At the HSE06 level, K2Sb4O11 (space group No. 12) shows a computed min. direct gap of 4.01 eV, a mass density of 4.65 g/cc and a formation energy with respect to competing phases of -12 meV atom⁻¹.
At the r2SCAN level, Fe7Co (space group No. 229) (wavelength: 633, thickness: 10) shows a b* color value (+ yellow, − blue) of 0.0, a C* value in CIELAB colour space of 1, a solar absorptance α_s (flat surface) of 39 %, a T_vis (daylight, 10 nm thick film) of 24 %, a photon-energy span of the hyperbolic band of 0.00 eV and an absolute reflectance anisotropy between polarizations at 633 nm of 0 points.
At the r2SCAN level, Sc6N5 (space group C2/m) shows a formation enthalpy of -2.00 eV/atom.
According to r2SCAN+rVV10, PbBi2Te4(0001) surface (space group No. 166) has a surface formation energy of 0.15 J/m2.